DFT results

amorphous SiO2 with 4.1 Si-CH3 per nm², bis(cyclopentadienyl)ruthenium adsorbed, 1.45 nm² cell, gas at 10 Pa by transition-state theory on rev-vdW-DF2//r²SCAN+rVV10 (remark: not checked against measurements; one patch of a glass that a learned potential made; the slab may have a lower form) → log10 of the equilibrium fractional coverage by the intact molecule, ignoring reactions (250 °C) -8.5
amorphous HfO2 with 6.7 OH per nm², HfCl4 adsorbed on a full inhibitor layer of octylphosphonic acid (bound by OctPO3H2 + OH* → PC8H17O3* + H* + H2O; 5.0 per nm²), 1.19 nm² cell, gas at 10 Pa by transition-state theory on optB88-vdW//r²SCAN+rVV10 (remark: not checked against measurements; one patch of a glass that a learned potential made; the reference layer relaxed to a lower form; with estimated vibrations) → log10 of the equilibrium fractional coverage by the intact molecule, ignoring reactions (250 °C) -8.7
clean TiN(100), Mo(CO)6 adsorbed on a full inhibitor layer of hexafluoroacetylacetone (enol) (bound by Hhfac → C5HO2F6* + ½ H2; 2.8 per nm²), less one molecule per cell,, in-plane cell area 1.78 nm², pressure of the gas 10 Pa by transition-state theory on r²SCAN+rVV10 (remark: not checked against measurements; its electronic state is in doubt; with estimated vibrations) → log10 of the equilibrium fractional coverage by the intact molecule, ignoring reactions (250 °C) -7.0
bare W(110), H2 adsorbed on a full inhibitor layer of aniline (bound by aniline → C6H6N* + ½ H2; 2.7 per nm²), 1.48 nm² cell, gas at 10 Pa by transition-state theory on rev-vdW-DF2//r²SCAN+rVV10 (remark: r2SCAN+rVV10 missed its lab check on layers' densities and losses) → log10 of the equilibrium fractional coverage by the intact molecule, ignoring reactions (250 °C) -7.5